Calculated properties

r²SCAN ΔSCF on r²SCAN+rVV10 geometries run on adsorbate-free Co (0001) facet, surface Co atom (bonded to 9 Co, and to Cl of the adsorbate; 0.1 Å above the adsorbate-free surface's top heavy atom) beside intact adsorbed SiMe3Cl, areal coverage of 1.19 per square nanometer (remark: its lab check passed, but had no case like this; its calibration, in a metal, may not carry over; at best metastable, as a reacted form is lower; about the mean of a spin-split line) finished: Co 2p3/2 core-level binding energy relative to EF (calibrated against one experimental peak) = 778.24 eV
RPBE ΔSCF on r²SCAN+rVV10 geometries run on bare CoSi₂(111) slab whose topmost trilayer is Si–Co–Si, surface Co atom (bonded to H and 7 Si; 0.6 Å below the adsorbate-free surface's top heavy atom) beside reacted AlH3(NMe3) (split into C3H11AlN (on Co and Si) and H (on Co)), areal coverage of 0.91 per square nanometer (remark: its lab check passed, but had no case like this; its calibration, in a metal, may not carry over; other products may be lower) finished: Co 2p3/2 core-level binding energy relative to EF (calibrated against one experimental peak) = 778.54 eV